At the RPBE//r2SCAN+rVV10 level, the reaction O-H* + O-Zr(NEtMe)3* → (O)2Zr(NEtMe)2* + HNEtMe (later ligand exchange; following O-H* + Zr(NEtMe)4 → O-Zr(NEtMe)3* + HNEtMe; the grafted Zr is bonded to one O and two OH of the surface) on (0001) surface of α-Al₂O₃, hydroxylated with 15.3 bridging OH per nm² (1.37 nm² surface cell) (remark: r2SCAN+rVV10 missed its lab check on barriers; the path ends above the lowest product, and the step's own rise may be far lower) shows a largest energy rise from any state to any later state along the reaction coordinate, including product desorption of 0.13 eV.